Within r2SCAN, P trapped at a vacancy of N in NTi in Fm-3m (P next to 6 Ti) is found to have a nearest P–Ti separation of 2.28 Å and a d(P–V_N) with the vacancy at the nearest ideal N site of 0.00 Å.
Within HSE06, P on Si's site next to a vacancy of Si in ZrSiO4 in I41/amd (charge 0, spin 1/2, about Cs symmetry, nucleus: Si with 4 O at 1.62 to 1.64 Å, 3.38 Å from the atom with the most spin) is found to have a N↑ − N↓ in the atom's Voronoi cell of 0.000 electrons.
a free-standing (201) film of 12 cation layers cut from antipolar orthorhombic (Pbca) Hf0.5Zr0.5O2 (indexed on a 10.0 × 5.2 × 5.1 Å cell, Hf and Zr in alternate planes, bare) was studied in r2SCAN+rVV10 (remark: the same calculation in HSE06 missed its lab check; the k-mesh can miss a band edge), where its IE from the bulk valence band edge (two-face mean) equals 6.33 eV.
Zn impurity at the Σ9 (114)[1-10] symmetric tilt grain boundary in face-centered cubic Ir (one solute atom per 1.25 nm²) was studied in RPBE (remark: only its sign in r2SCAN was checked against measurements; the parted cell's thin grains changed as it relaxed), where its change in ideal work of separation per segregant atom, Rice-Wang thermodynamic model, segregant remaining at its as-fractured site (negative if embrittling) equals -0.61 eV.
Within harmonic transition-state theory on RPBE//rev-vdW-DF2, the reaction SiH2I2* → SiH2I* + I* on Si-terminated IrSi(011) (axes b < a < c) precovered with 4.4 PF3 per nm² (1.57 nm² cell) (remark: an adsorbed state may be short-lived) is found to have a log10(k_rev/s⁻¹) at 300 °C, per site at unit coverages of -2.4.
A tantalum substitutional on hafnium paired with an aluminum substitutional on hafnium in ferroelectric orthorhombic HfO2 (charge -1, spin 1/2, about C1 symmetry, nucleus: Hf with 7 O at 2.03 to 2.29 Å, 3.46 Å from the atom with the most spin) was studied in PBEsol on HSE06 geometries (remark: the electron may be partly the host's own), where its N↑ − N↓ in the atom's Voronoi cell equals 0.004 electrons.
Within r2SCAN, a Ga atom (bonded to 4 O at 1.79 to 1.87 Å) in amorphous oxide of In and Ga in the atomic ratio 1:2 (defect-free, quenched sample 4) (remark: such values missed their lab check; a learned potential made the glass) is found to have a ⁷¹Ga NMR quadrupolar coupling parameter C_Q of -18.9 MHz and an EFG asymmetry parameter η of 0.69.
the surface reaction CH3C(O)2CHC(CH3)O(ads) → acac(ads) + O(ads) on Rh(100) (acac: acetylacetonate) was studied in harmonic transition-state theory on optB88-vdW//rev-vdW-DF2 (remark: the same calculation in rev-vdW-DF2 missed its lab check on barriers), where its log10 k_fwd (s⁻¹) at 200 °C equals 10.6, its log10 k_fwd (s⁻¹) at 300 °C equals 11.1, its log10 k_fwd (s⁻¹) at 400 °C equals 11.3 and its log10(k_rev/s⁻¹) at 300 °C, per site at unit coverages equals 4.8.
The recoil ejection of MoH from the surface of molybdenum (110) (clean starting surface, added hydrogen coverage 21.5 nm⁻²) (kick along the outward normal to the group MoH as a whole with ligands that it shared with its neighbours, which has 10 Mo-Mo, 3 Mo-H and 1 H-Mo bonds to the surface and whose Mo lies 1.17 Å below the highest atom, 0.84 nm² cell at 0 K, one trajectory after a recoil of 10.29 eV, the departing fragment being the kicked atoms with any ligands that hung on them, less any that have broken away) was studied in r2SCAN molecular dynamics, where its magnetization inside the outgoing fragment's atomic spheres at 111.9 fs equals 4.28 Bohr magnetons, its magnetization inside the outgoing fragment's atomic spheres at 145.61 fs equals 4.48 Bohr magnetons and its magnetization inside the outgoing fragment's atomic spheres at 187.99 fs equals 4.53 Bohr magnetons.
Within r2SCAN, Be at an W site in a-Ta40W35Si25 (mean over sites) (remark: a learned potential made the glass) is found to have a magnetic moment of the beryllium atom, m(Be) of 0 Bohr magnetons and a shortest interatomic distance from Be of 2.32 Å.
BP (F-43m) with C on 6.25% of the B sites (2.7×10²¹ cm⁻³) (periodic array of neutral dopants, at the undoped r2SCAN lattice) was studied in r2SCAN (remark: not checked against measurements), where its average relative change in lattice parameter for an unconstrained cell equals -0.416 %, its solute lattice expansion coefficient (linear strain per solute number density) equals -1.55 Å^3 and its calculated ΔEg from dopant-induced strain only equals -0.017 eV.
Within r2SCAN+rVV10 on rescaled r2SCAN geometries, an argon interstitial defect in AlCTi2 in P6_3/mmc (most stable site, Ar next to 2 Ti and 3 Al, host Al displaced off the lattice sites, Ar taken from Ar gas) (remark: not checked against measurements) is found to have a heat of solution without zero-point correction of 5.66 eV and an impurity solution energy after r2SCAN zero-point correction of 5.71 eV.